Calculated properties

Task: estimate the r2SCAN+SOC result for n-type carriers in monoclinic BrCuTe2 (P21/c) (remark: The undoped crystal's own electrons and holes change the coefficient by 10 μV/K or more up to 10¹⁸ per cm³ at 600 K and up to 10¹⁹ at 900 K, and the second set's often at heavier doping and lower temperature too. Those values hang on the gap, and on giving electrons and holes the same relaxation time. r2SCAN usually makes a gap too narrow. HSE06 gives these bands a gap of 1.25 eV).
Answer: Seebeck coefficient at 600 K (doping 1e+18 per cm³) -552 μV/K, Seebeck coefficient at 600 K (doping 1e+19 per cm³) -408 μV/K, Seebeck coefficient at 600 K (doping 1e+20 per cm³) -229 μV/K and Seebeck coefficient at 600 K (doping 1e+21 per cm³) -84 μV/K

Task: estimate the r²SCAN result for trigonal Ba2F6Mg (P-3m1).
Answer: vibrational free energy (50 K) 43 meV/atom, vibrational free energy (100 K) 40 meV/atom, vibrational free energy (200 K) 25 meV/atom, vibrational free energy (298 K) 1 meV/atom, vibrational free energy (600 K) -113 meV/atom and vibrational free energy (1000 K) -324 meV/atom

Task: estimate the HSE06+SOC result for electrons in K3Ta3O6(BO3)2 (P-62m).
Answer: highest power factor over relaxation time (with a coefficient of at least 100 microvolt per K, 300 K) 3.6 ×10¹⁰ W/(m K² s)

Task: estimate the r2SCAN+rVV10 and HSE06 result for Ba2US6 (P42/nmc).
Answer: strongest infrared line 274 cm-1, strongest infrared line's intensity 1167 km/mol, total infrared intensity 3388 km/mol and highest polar longitudinal frequency 507 cm-1

Q: What does r²SCAN give for Tl2BeF4 (Pnma)?
A: The rms displacement at 298 K (Tl, a) is 0.175 Å, the rms displacement at 298 K (Tl, b) is 0.178 Å, the rms displacement at 298 K (Tl, c) is 0.185 Å, the rms displacement at 298 K (Be, a) is 0.145 Å, the rms displacement at 298 K (Be, b) is 0.140 Å and the rms displacement at 298 K (Be, c) is 0.150 Å.

Q: What does HSE06+SOC give for n-type carriers in rhombohedral As4Ga4HgSe (R3m)?
A: The Seebeck coefficient at 600 K (doping 1e+18 per cm³) is -234 μV/K and the Seebeck coefficient at 600 K (doping 1e+19 per cm³) is -88 μV/K.

Task: estimate the r²SCAN result for CaFe2O4-type BaLa2O4 (at 300 K).
Answer: lattice thermal conductivity 1.9 W/(m K), isotopically pure lattice thermal conductivity 1.9 W/(m K), lattice thermal conductivity in 100 nm grains 1.6 W/(m K), lattice thermal diffusivity 0.90 mm²/s, isochoric heat capacity 2.06 MJ/(m³ K) and heat capacity weighted anharmonic linewidth percent of frequency 5.3

Q: What does r²SCAN give for hexagonal BrK3Mo2O7 (P63/mmc)?
A: The mean phonon frequency (K) is 103 cm-1, the mean phonon frequency (Mo) is 286 cm-1, the mean phonon frequency (O) is 412 cm-1 and the mean phonon frequency (Br) is 71 cm-1.

Q: What does r2SCAN+SOC give for n-type carriers in triclinic PS2ScSe2 (P-1)?
A: The Seebeck coefficient at 900 K (doping 1e+18 per cm³) is -672 μV/K, the Seebeck coefficient at 900 K (doping 1e+19 per cm³) is -474 μV/K, the Seebeck coefficient at 900 K (doping 1e+20 per cm³) is -278 μV/K and the Seebeck coefficient at 900 K (doping 1e+21 per cm³) is -96 μV/K.

Task: estimate the HSE06+SOC result for n-type carriers in 2H-tungsten diselenide (P63/mmc).
Answer: Seebeck coefficient at 600 K (doping 1e+18 per cm³) -651 μV/K, Seebeck coefficient at 600 K (doping 1e+19 per cm³) -454 μV/K, Seebeck coefficient at 600 K (doping 1e+20 per cm³) -261 μV/K and Seebeck coefficient at 600 K (doping 1e+21 per cm³) -108 μV/K

Task: estimate the r2SCAN+U result for La2FeAlO6 (R-3) (at 600 K).
Answer: frequency below which heat is carried (50%) 114 cm-1 and frequency below which heat is carried (90%) 467 cm-1

Q: What does r²SCAN give for Nb2CP (P63/mmc)?
A: The plasma energy is 5.1 eV, the root mean square Fermi speed is 0.64 ×10⁶ m/s, the coupling weighted logarithmic mean phonon energy is 29 meV, the coupling weighted root mean square phonon energy is 38 meV, the lambda times mean square phonon energy is 660 meV² and the phonon energy below which half of lambda lies is 26 meV.